Computed values

Crystal & System & Theory & Remark & Result \\
\hline
an isolated pair of neutral Ne and Pb atoms & lowest electronic state found, head-on collision, by centre-of-mass energy & scalar-relativistic Hartree-Fock & not checked against measurements; lacks spin-orbit coupling, which matters here & minimum interatomic separation R$_{min}$ in a collision at 1 eV 2.169 Å; minimum interatomic separation R$_{min}$ in a collision at 3 eV 1.866 Å; minimum interatomic separation R$_{min}$ in a collision at 10 eV 1.556 Å; minimum interatomic separation R$_{min}$ in a collision at 30 eV 1.295 Å; minimum interatomic separation R$_{min}$ in a collision at 100 eV 1.024 Å \\
isolated neutral K–Zr atom pair & lowest-energy state found, zero impact parameter, as a function of c.m. collision energy & scalar-relativistic ωB97M-V & not checked against measurements & minimum interatomic separation R$_{min}$ in a collision at 1000 eV 0.557 Å; minimum interatomic separation R$_{min}$ in a collision at 3000 eV 0.3818 Å \\
an isolated pair of neutral O and Pd atoms & lowest electronic state found, head-on collision, by centre-of-mass energy & scalar-relativistic CCSD(T) & not checked against measurements & minimum interatomic separation R$_{min}$ in a collision at 1 eV 1.430 Å; minimum interatomic separation R$_{min}$ in a collision at 3 eV 1.366 Å; minimum interatomic separation R$_{min}$ in a collision at 10 eV 1.238 Å; minimum interatomic separation R$_{min}$ in a collision at 30 eV 1.065 Å; minimum interatomic separation R$_{min}$ in a collision at 100 eV 0.842 Å; minimum interatomic separation R$_{min}$ in a collision at 300 eV 0.647 Å \\
isolated neutral Ru–Te atom pair & lowest-energy state found, zero impact parameter, as a function of c.m. collision energy & scalar-relativistic ωB97M-V & not checked against measurements & minimum interatomic separation R$_{min}$ in a collision at 1000 eV 0.712 Å; minimum interatomic separation R$_{min}$ in a collision at 3000 eV 0.513 Å \\
an isolated pair of neutral O and Sr atoms & lowest electronic state found, head-on collision, by centre-of-mass energy & scalar-relativistic LDA & not checked against measurements & minimum interatomic separation R$_{min}$ in a collision at 1000 eV 0.4265 Å; minimum interatomic separation R$_{min}$ in a collision at 3000 eV 0.2769 Å \\
an isolated pair of neutral Ni and Os atoms & lowest electronic state found, head-on collision, by centre-of-mass energy & scalar-relativistic r2SCAN & not checked against measurements; lacks spin-orbit coupling, which matters here & minimum interatomic separation R$_{min}$ in a collision at 1 eV 1.690 Å; minimum interatomic separation R$_{min}$ in a collision at 3 eV 1.624 Å; minimum interatomic separation R$_{min}$ in a collision at 10 eV 1.481 Å; minimum interatomic separation R$_{min}$ in a collision at 30 eV 1.294 Å; minimum interatomic separation R$_{min}$ in a collision at 100 eV 1.065 Å \\
isolated neutral Ga–Mo atom pair & lowest-energy state found, zero impact parameter, as a function of c.m. collision energy & scalar-relativistic CCSD(T) & not checked against measurements & minimum interatomic separation R$_{min}$ in a collision at 1 eV 1.995 Å; minimum interatomic separation R$_{min}$ in a collision at 3 eV 1.840 Å; minimum interatomic separation R$_{min}$ in a collision at 10 eV 1.604 Å; minimum interatomic separation R$_{min}$ in a collision at 30 eV 1.362 Å; minimum interatomic separation R$_{min}$ in a collision at 100 eV 1.081 Å; minimum interatomic separation R$_{min}$ in a collision at 300 eV 0.836 Å \\
isolated neutral Al–Kr atom pair & lowest-energy state found, zero impact parameter, as a function of c.m. collision energy & scalar-relativistic CCSD(T) & not checked against measurements & minimum interatomic separation R$_{min}$ in a collision at 1 eV 2.370 Å; minimum interatomic separation R$_{min}$ in a collision at 3 eV 2.002 Å; minimum interatomic separation R$_{min}$ in a collision at 10 eV 1.639 Å; minimum interatomic separation R$_{min}$ in a collision at 30 eV 1.334 Å; minimum interatomic separation R$_{min}$ in a collision at 100 eV 0.994 Å; minimum interatomic separation R$_{min}$ in a collision at 300 eV 0.722 Å \\
isolated neutral Ga–Br atom pair & lowest-energy state found, zero impact parameter, as a function of c.m. collision energy & scalar-relativistic r2SCAN & not checked against measurements & minimum interatomic separation R$_{min}$ in a collision at 1 eV 1.711 Å; minimum interatomic separation R$_{min}$ in a collision at 3 eV 1.647 Å; minimum interatomic separation R$_{min}$ in a collision at 10 eV 1.502 Å; minimum interatomic separation R$_{min}$ in a collision at 30 eV 1.297 Å; minimum interatomic separation R$_{min}$ in a collision at 100 eV 1.032 Å; minimum interatomic separation R$_{min}$ in a collision at 300 eV 0.808 Å \\
an isolated pair of neutral Ti and Sb atoms & lowest electronic state found, head-on collision, by centre-of-mass energy & scalar-relativistic CCSD(T) & not checked against measurements; less sure, as one determinant describes the pair poorly & minimum interatomic separation R$_{min}$ in a collision at 1 eV 1.993 Å; minimum interatomic separation R$_{min}$ in a collision at 3 eV 1.887 Å; minimum interatomic separation R$_{min}$ in a collision at 10 eV 1.685 Å; minimum interatomic separation R$_{min}$ in a collision at 30 eV 1.429 Å; minimum interatomic separation R$_{min}$ in a collision at 3000 eV 0.4231 Å \\
an isolated pair of neutral P and Ge atoms & lowest electronic state found, head-on collision, by centre-of-mass energy & scalar-relativistic LDA & not checked against measurements & minimum interatomic separation R$_{min}$ in a collision at 1000 eV 0.4902 Å; minimum interatomic separation R$_{min}$ in a collision at 3000 eV 0.3248 Å \\
isolated neutral V–Cu atom pair & lowest-energy state found, zero impact parameter, as a function of c.m. collision energy & scalar-relativistic PBE0 & not checked against measurements & minimum interatomic separation R$_{min}$ in a collision at 1 eV 1.782 Å; minimum interatomic separation R$_{min}$ in a collision at 3 eV 1.641 Å; minimum interatomic separation R$_{min}$ in a collision at 10 eV 1.411 Å; minimum interatomic separation R$_{min}$ in a collision at 30 eV 1.182 Å; minimum interatomic separation R$_{min}$ in a collision at 100 eV 0.934 Å; minimum interatomic separation R$_{min}$ in a collision at 300 eV 0.715 Å \\
isolated neutral Co–La atom pair & lowest-energy state found, zero impact parameter, as a function of c.m. collision energy & scalar-relativistic MP2 & not checked against measurements & minimum interatomic separation R$_{min}$ in a collision at 100 eV 1.053 Å; minimum interatomic separation R$_{min}$ in a collision at 300 eV 0.852 Å; minimum interatomic separation R$_{min}$ in a collision at 1000 eV 0.629 Å; minimum interatomic separation R$_{min}$ in a collision at 3000 eV 0.4521 Å \\
an isolated pair of neutral Mo and Te atoms & lowest electronic state found, head-on collision, by centre-of-mass energy & scalar-relativistic ωB97M-V & not checked against measurements & minimum interatomic separation R$_{min}$ in a collision at 1000 eV 0.707 Å; minimum interatomic separation R$_{min}$ in a collision at 3000 eV 0.507 Å \\
an isolated pair of neutral Sr and I atoms & lowest electronic state found, head-on collision, by centre-of-mass energy & scalar-relativistic ωB97M-V & not checked against measurements & minimum interatomic separation R$_{min}$ in a collision at 1000 eV 0.702 Å; minimum interatomic separation R$_{min}$ in a collision at 3000 eV 0.4941 Å \\
isolated neutral Xe–Cs atom pair & lowest-energy state found, zero impact parameter, as a function of c.m. collision energy & scalar-relativistic PBE0 & not checked against measurements & minimum interatomic separation R$_{min}$ in a collision at 1 eV 2.953 Å; minimum interatomic separation R$_{min}$ in a collision at 3 eV 2.589 Å; minimum interatomic separation R$_{min}$ in a collision at 10 eV 2.178 Å; minimum interatomic separation R$_{min}$ in a collision at 30 eV 1.800 Å; minimum interatomic separation R$_{min}$ in a collision at 100 eV 1.384 Å; minimum interatomic separation R$_{min}$ in a collision at 300 eV 1.049 Å \\
isolated neutral Cu–Cu diatomic system & lowest-energy state found, zero impact parameter, as a function of c.m. collision energy & scalar-relativistic CCSD(T) & not checked against measurements; less sure, as one determinant describes the pair poorly & minimum interatomic separation R$_{min}$ in a collision at 30 eV 1.219 Å \\
an isolated pair of neutral Xe and Lu atoms & lowest electronic state found, head-on collision, by centre-of-mass energy & scalar-relativistic PBE0 & not checked against measurements & minimum interatomic separation R$_{min}$ in a collision at 1000 eV 0.743 Å; minimum interatomic separation R$_{min}$ in a collision at 3000 eV 0.548 Å \\
isolated neutral Ba–Pt atom pair & lowest-energy state found, zero impact parameter, as a function of c.m. collision energy & scalar-relativistic ωB97M-V & not checked against measurements; lacks spin-orbit coupling, which matters here & minimum interatomic separation R$_{min}$ in a collision at 1 eV 1.895 Å; minimum interatomic separation R$_{min}$ in a collision at 3 eV 1.833 Å; minimum interatomic separation R$_{min}$ in a collision at 10 eV 1.695 Å; minimum interatomic separation R$_{min}$ in a collision at 30 eV 1.507 Å; minimum interatomic separation R$_{min}$ in a collision at 100 eV 1.260 Å \\
isolated neutral Se–Pd atom pair & lowest-energy state found, zero impact parameter, as a function of c.m. collision energy & scalar-relativistic CCSD(T) & not checked against measurements & minimum interatomic separation R$_{min}$ in a collision at 1 eV 1.774 Å; minimum interatomic separation R$_{min}$ in a collision at 3 eV 1.699 Å; minimum interatomic separation R$_{min}$ in a collision at 10 eV 1.550 Å; minimum interatomic separation R$_{min}$ in a collision at 30 eV 1.355 Å; minimum interatomic separation R$_{min}$ in a collision at 100 eV 1.114 Å; minimum interatomic separation R$_{min}$ in a collision at 300 eV 0.888 Å \\
isolated neutral Cs–Cs diatomic system & lowest-energy state found, zero impact parameter, as a function of c.m. collision energy & scalar-relativistic ωB97M-V & not checked against measurements & minimum interatomic separation R$_{min}$ in a collision at 1000 eV 0.757 Å; minimum interatomic separation R$_{min}$ in a collision at 3000 eV 0.540 Å \\
isolated neutral He–Hf atom pair & lowest-energy state found, zero impact parameter, as a function of c.m. collision energy & scalar-relativistic PBE0 & not checked against measurements & minimum interatomic separation R$_{min}$ in a collision at 300 eV 0.4674 Å; minimum interatomic separation R$_{min}$ in a collision at 1000 eV 0.295 Å; minimum interatomic separation R$_{min}$ in a collision at 3000 eV 0.1817 Å \\
isolated neutral Ba–La atom pair & lowest-energy state found, zero impact parameter, as a function of c.m. collision energy & scalar-relativistic r2SCAN & not checked against measurements & minimum interatomic separation R$_{min}$ in a collision at 300 eV 1.032 Å; minimum interatomic separation R$_{min}$ in a collision at 1000 eV 0.750 Å; minimum interatomic separation R$_{min}$ in a collision at 3000 eV 0.538 Å \\
an isolated pair of neutral Ge and Lu atoms & lowest electronic state found, head-on collision, by centre-of-mass energy & scalar-relativistic PBE0 & not checked against measurements & minimum interatomic separation R$_{min}$ in a collision at 1 eV 1.977 Å; minimum interatomic separation R$_{min}$ in a collision at 3 eV 1.852 Å; minimum interatomic separation R$_{min}$ in a collision at 10 eV 1.634 Å; minimum interatomic separation R$_{min}$ in a collision at 30 eV 1.393 Å; minimum interatomic separation R$_{min}$ in a collision at 100 eV 1.122 Å; minimum interatomic separation R$_{min}$ in a collision at 300 eV 0.884 Å \\